Simulation summary

DFT-r2SCAN predicts that cleavage along a (100) plane doped with Si at Ge sites in cubic Ge (space group Fd$\bar{3}$m) (1.55 Si per nm² or 1 per 4 primitive cells of the plane, neutral cell, cut between atomic planes 1.42 Å apart) (remark: not checked against measurements; the clean faces are a reconstruction, which may need heat to form) has a change in the relaxed work of separation per Si atom (its segregation energy from the crystal to the new surface, negative if it embrittles) of 0.24 eV, a relative change in the relaxed work of separation (from the pure crystal's) of 2.7 % and a relaxed work of separation (both faces together) of 2.19 J/m².